Computed values

With GAM, we obtain for a (110)-oriented surface of post-perovskite calcium iridate (9.0 Å thick) (remark: doubtful: it includes the strain energy of another functional's geometry) a surface energy of 1.3 J/m2.

With SG4, we obtain for a (100)-oriented surface of Ti₃MoGa₂ (Cmmm, #65) (8.5 Å thick) (remark: doubtful: it includes the strain energy of another functional's geometry) a surface energy of 2.4 J/m2.

Calculations on a (110)-oriented surface of tungsten(IV) oxide (Fm3̄m, #225) (3.5 Å thick) with PET-OMAD-S (machine-learned potential) yield a surface energy of 1.3 J/m2.

With r2SCAN meta-GGA, we obtain for a (110)-oriented surface of Co₂PtNiAl₂ (P4mm, #99) (7.9 Å thick) a surface energy of 2.0 J/m2.